First-principles data

1. bare RuAl(110), Si atom (in C5H16NSi2; bonded to N and 3 C) of reacted SiMe3(NHSiMe3) (split into C5H16NSi2 (on Ru) and CH3 (on Ru)), coverage 1.00 per nm²: r²SCAN+rVV10 (remark: other products may be lower) Si-N bond distance 1.78 Å, Si-C bond distance 1.87 Å, z − z(top heavy atom of the adsorbate-free surface) 3.5 Å
2. pristine monoclinic ZrO₂(1̄11), Si atom (bonded to N and 3 C; one of 2 alike) of intact adsorbed SiMe3(NHSiMe3), adsorbate coverage of 0.75 per nm²: r²SCAN+rVV10 (remark: at best metastable, as a reacted form is lower) Si-N bond distance 1.79 Å, distance from Si to its nearest bonded C neighbour 1.86 Å, max. Si-C bond distance 1.88 Å, z − z(top heavy atom of the adsorbate-free surface) 2.7 Å
3. Si(100)-(2×1), with one NH2 and one H on each dimer, and every NH2 on the same side of the row, surface Si atom (bonded to N and 2 Si, and to O of the adsorbate; 1.5 Å below the adsorbate-free surface's top heavy atom) beside reacted acetic acid (inserted into a surface Si-Si bond), coverage 0.85 per nm²: r²SCAN+rVV10 (remark: other products may be lower) Si-N bond distance 1.73 Å, min. Si-Si bond distance 2.34 Å, longest Si–Si bond 2.37 Å, surface–adsorbate Si–O bond length 1.66 Å
4. clean Ir(111) surface, Si atom (bonded to N and 3 C) of intact adsorbed SiMe3(NMe2), adsorbate coverage of 0.98 per nm²: r²SCAN+rVV10 Si-N bond distance 1.85 Å, distance from Si to its nearest bonded C neighbour 1.86 Å, max. Si-C bond distance 1.88 Å, z − z(top heavy atom of the adsorbate-free surface) 3.5 Å
5. hydroxylated α-cristobalite SiO₂(101) (single silanols, 4.9 OH/nm²), Si atom (in a molecule with no bond to the surface; bonded to N and 3 C; one of 2 alike) of intact adsorbed SiMe3(NHSiMe3), adsorbate coverage of 0.61 per nm²: r²SCAN+rVV10 Si-N bond distance 1.77 Å, distance from Si to its nearest bonded C neighbour 1.86 Å, max. Si-C bond distance 1.87 Å, z − z(top heavy atom of the adsorbate-free surface) 2.4 Å
6. bare TiN(100), Si atom (bonded to N and 3 C) of intact adsorbed SiMe3(NMe2), coverage 0.86 per nm²: r²SCAN+rVV10 Si-N bond distance 1.79 Å, distance from Si to its nearest bonded C neighbour 1.87 Å, max. Si-C bond distance 1.88 Å, z − z(top heavy atom of the adsorbate-free surface) 3.3 Å
7. clean Rh(111) surface, Si atom (in C6H14NSi; bonded to N, and to 3 Rh of the surface) of reacted SiH3(NiPr2) (split into C6H14NSi (on Rh) and 3 × H (on Rh)), adsorbate coverage of 1.01 per nm²: r²SCAN+rVV10 (remark: other products may be lower) Si-N bond distance 1.68 Å, closest Si–Rh contact distance to the surface 2.26 Å, length of the longest bond from silicon to surface rhodium 2.29 Å, z − z(top heavy atom of the adsorbate-free surface) 1.7 Å
8. bare cubic TaN(100), distorted, Si atom (bonded to N and 3 C; one of 2 alike) of intact adsorbed SiMe3(NHSiMe3), coverage 0.65 per nm²: r²SCAN+rVV10 (remark: the thin slab distorts; the surface is metastable, as it has a lower form; at best metastable, as a reacted form is lower) Si-N bond distance 1.80 Å, distance from Si to its nearest bonded C neighbour 1.86 Å, max. Si-C bond distance 1.87 Å, z − z(top heavy atom of the adsorbate-free surface) 2.9 Å